Simulation summary

With transition-state theory with Eckart tunneling on PBE0-D3(BJ)//ωB97X-D3(BJ), we obtain for the gas-phase conversion of Mo(NH₂)₂F₄ to Mo(NH₂)₃F₃ via protonolysis by NH₃ with release of HF (remark: the same calculation in ωB97M-V missed its lab check on rates) a log10 of the high-pressure-limit rate constant (cm³ molecule⁻¹ s⁻¹) at 100 °C of -21.1, a log10 of the high-pressure-limit rate constant (cm³ molecule⁻¹ s⁻¹) at 200 °C of -19.5, a log10 of the high-pressure-limit rate constant (cm³ molecule⁻¹ s⁻¹) at 300 °C of -18.5 and a log10 of the high-pressure-limit rate constant (cm³ molecule⁻¹ s⁻¹) at 400 °C of -17.7. With r2SCAN+rVV10, we obtain for the reaction O-Zr(NMe2)3* + OH → O-Zr(NMe2)2(NMeCH2)* + H2O (hydrogen abstraction by a radical; following O-H* + Zr(NMe2)4 → O-Zr(NMe2)3* + HNMe2; the grafted Zr is bonded to one O and one OH of the surface) on low-cristobalite SiO₂(101) with 4.9 single silanol groups per square nanometre (1.63 nm² cell) (remark: the starting surface has a lower form) a ΔZPE of reaction (separated reactants → separated products) of -0.01 eV.